[DFT-HSE06] wurtzite cadmium(II) selenide, tungsten dopant on a cadmium site, Δμi = 0 for all elements, relative to the elemental phases (remark: a hybrid suits this metal reservoir poorly; not checked against measurements): formation energy with Fermi level in mid gap = 2.95 eV, most stable charge with Fermi level in mid gap = 2 e, formation energy with Fermi level at valence band top (charge +2) = 1.36 eV, formation energy with Fermi level at valence band top (charge +1) = 2.66 eV